{"formula": "CdZn3S3Se", "sg": "Cm", "xc": "DFT-PBEsol", "transverse sound velocity v_t of the polycrystalline aggregate [km s⁻¹]": 2.389, "Debye temperature derived from elastic moduli [K]": 287.7}
{"formula": "InPd4Bi2Sb", "sg": "Imm2", "xc": "DFT-r2SCAN", "transverse sound velocity v_t of the polycrystalline aggregate [km s⁻¹]": 1.582, "Debye temperature derived from elastic moduli [K]": 191.6}
{"formula": "Cd3HgSSe3", "sg": "Amm2", "xc": "MACE-MPA-0 (machine-learned potential)", "transverse sound velocity v_t of the polycrystalline aggregate [km s⁻¹]": 1.524, "Debye temperature derived from elastic moduli [K]": 165.2}
{"formula": "Zr3Ti3CoSeS", "sg": "P-6", "xc": "DFT-r2SCAN", "transverse sound velocity v_t of the polycrystalline aggregate [km s⁻¹]": 3.539, "Debye temperature derived from elastic moduli [K]": 458.0}
{"formula": "TiTa5NiPt", "sg": "Pmm2", "xc": "DFT-r2SCAN", "transverse sound velocity v_t of the polycrystalline aggregate [km s⁻¹]": 2.686, "Debye temperature derived from elastic moduli [K]": 350.1}
{"formula": "Hf4Pd2AgAu5", "sg": "I4mm", "xc": "MACE-MPA-0 (machine-learned potential)", "transverse sound velocity v_t of the polycrystalline aggregate [km s⁻¹]": 1.663, "Debye temperature derived from elastic moduli [K]": 212.3}
{"formula": "BaSr2Si3O9", "sg": "R3m", "xc": "SevenNet-l3i5+D3(BJ) (machine-learned potential)", "transverse sound velocity v_t of the polycrystalline aggregate [km s⁻¹]": 4.032, "Debye temperature derived from elastic moduli [K]": 596.2}
{"formula": "Ti2TaSi4Ge2", "sg": "C2", "xc": "PET-OMAD-S (machine-learned potential)", "transverse sound velocity v_t of the polycrystalline aggregate [km s⁻¹]": 3.893, "Debye temperature derived from elastic moduli [K]": 525.5}
{"formula": "CuAg2TaSSe3", "sg": "Cm", "xc": "DFT-r2SCAN", "transverse sound velocity v_t of the polycrystalline aggregate [km s⁻¹]": 1.552, "Debye temperature derived from elastic moduli [K]": 172.0}
{"formula": "V12Ga2NiPd", "sg": "Fm-3", "xc": "MACE-MPA-0 (machine-learned potential)", "transverse sound velocity v_t of the polycrystalline aggregate [km s⁻¹]": 2.688, "Debye temperature derived from elastic moduli [K]": 377.6}
{"formula": "AlGaTe5", "sg": "I-4", "xc": "DFT-r2SCAN", "transverse sound velocity v_t of the polycrystalline aggregate [km s⁻¹]": 1.837, "Debye temperature derived from elastic moduli [K]": 187.1}
{"formula": "Mo4As5P", "sg": "Cm", "xc": "PET-OMat-S (machine-learned potential)", "transverse sound velocity v_t of the polycrystalline aggregate [km s⁻¹]": 3.181, "Debye temperature derived from elastic moduli [K]": 407.2}
{"formula": "Co2NiPtCu6", "sg": "Pm", "xc": "EAM (force field)", "transverse sound velocity v_t of the polycrystalline aggregate [km s⁻¹]": 2.336, "Debye temperature derived from elastic moduli [K]": 344.2}
{"formula": "Au6Sn2BiSb3", "sg": "Amm2", "xc": "DFT-r2SCAN", "transverse sound velocity v_t of the polycrystalline aggregate [km s⁻¹]": 1.325, "Debye temperature derived from elastic moduli [K]": 155.2}
{"formula": "CdHg2Se3", "sg": "Cmc21", "xc": "Stillinger-Weber (force field)", "transverse sound velocity v_t of the polycrystalline aggregate [km s⁻¹]": 1.741, "Debye temperature derived from elastic moduli [K]": 190.9}
{"formula": "Mg3Y3LuCo2", "sg": "Pm", "xc": "PET-OMat-S (machine-learned potential)", "transverse sound velocity v_t of the polycrystalline aggregate [km s⁻¹]": 2.237, "Debye temperature derived from elastic moduli [K]": 258.9}